Computed values

| formula | space group | functional | remark | TO phonon at Γ [cm⁻¹] | expt. |
|---|---|---|---|---|---|
| rock-salt KBr | Fm-3m | HSE | - | 105 | zone-centre TO phonon = 114 cm⁻¹ |
| monoclinic titanium trisulphide (TiS$_3$) | P2$_1$/m | r²SCAN | the highest polar mode's | 569 | - |
| perovskite potassium cobalt trifluoride | Pm$\bar{3}$m | PBE+D3 | the highest polar mode's | 402 | - |
| pretulite (scandium orthophosphate) | - | HSEsol | the highest polar mode's | 1108 | - |
| lime (calcia) | - | revPBE+D3 | - | 280 | zone-centre TO phonon = 295 cm⁻¹ |
| huebnerite manganese(II) tungstate | - | GGA-PBE | the highest polar mode's | 782 | - |
| cubic ytterbium monotelluride (YbTe) | Fm$\bar{3}$m | SCAN | - | 118 | zone-centre TO phonon = 98 cm⁻¹ (IR) |
| spinel ZnGa2O4 | Fd-3m | LDA | the highest polar mode's | 563 | - |
| WTe2 | Pmn21 | PBE+U | the highest polar mode's | 165 | - |
| rock salt titanium mononitride | Fm$\bar{3}$m | BEEF-vdW | - | 504 | - |
| inverse spinel NiFe2O4 | Imma | B3LYP | the highest polar mode's | 664 | - |
| cubic silver(I) molybdate (Ag$_2$MoO$_4$) | Fd$\bar{3}$m | r2SCAN+rVV10 | the highest polar mode's | 788 | - |
| rutile-type manganese difluoride | - | PBE0 | the highest polar mode's | 344 | - |
| rock-salt YbS | Fm-3m | HSEsol | - | 196 | zone-centre TO phonon = 203 cm⁻¹ (77 K, IR) |
| rock salt lithium chloride | Fm$\bar{3}$m | LAK | - | 183 | zone-centre TO phonon = 191 cm⁻¹ (infrared reflectivity oscillator fit) |
| 3C-carborundum | - | PET-OMat, harmonic, on a structure that the potential relaxed and DFT didn't | - | 777 | zone-centre TO phonon = 796.2 cm⁻¹ (3C, single crystal, 298 K, zero-pressure value of fit to pressure-dependent data, Raman scattering) |
| rock salt strontia | - | vdW-DF-cx | - | 213 | zone-centre TO phonon = 227 cm⁻¹ |
| cubic thallous chloride (TlCl) | Pm$\bar{3}$m | RPBE | negative for an imaginary frequency, so the structure is unstable in this method | -43.2 | zone-centre TO phonon = 63 cm⁻¹ (infrared reflectivity oscillator fit) |
| 2H-aluminium nitride | - | HSEsol | the highest polar mode's | 688 | zone-centre TO phonon = 668 cm⁻¹ (wurtzite, E1, Raman) |
| ZB indium(III) arsenide | - | PBE0 | - | 215 | zone-centre TO phonon = 217 cm⁻¹ (bulk) |
| NaCl-type calcium monoselenide | - | RPBE | - | 156 | zone-centre TO phonon = 168 cm⁻¹ |
| NiWO4 | P2/c | PBE+D3 | the highest polar mode's | 807 | - |
| rock-salt RbF | Fm-3m | optB86b-vdW | - | 159 | zone-centre TO phonon = 156 cm⁻¹ (infrared reflectivity oscillator fit) |
| rock salt NaCl | - | revTPSS | - | 163 | zone-centre TO phonon = 162 cm⁻¹ (rock-salt, single crystal, from assignment of second-order Raman spectra) |